Cs₂MgBr₂Cl₂ (space group I4/mmm) / MS2 (remark: doubtful: it includes the strain energy of another functional's geometry) / energy relative to the composition-weighted average of Cs₂MgCl₄ and Cs₂MgBr₄ in their I4/mmm forms: -12.14 meV/atom